Calculated properties

We ran r2SCAN+rVV10 on TiFrTe<sub>2</sub> (C2/c) and found that its electron mass parallel to the c-axis is 0.58 mₑ and its effective mass of electrons normal to the (100) plane is 36 mₑ.
We ran DFT (r2SCAN) on Zn<sub>7</sub>TiZr<sub>4</sub> (P-1) and found that its atomic volume is 17 Å³/atom.